Calculated properties

Formula; Symmetry; Method; Remark; Result
BeCd3S2Se2; R3m; DFT (r2SCAN); -; volume 24.2 Å³/atom
hexagonal Ni₆ZnSn; #187; MACE-MPA-0 (machine-learned potential); without LO-TO splitting; highest zone-center phonon frequency 251 cm-1
monoclinic InGaAl₂BSb₅; #8; B1WC; -; theoretical smallest direct gap 0.823 eV
MgZn3Hg2S2Se4; Cm; TM; -; theoretical band gap 0.73 eV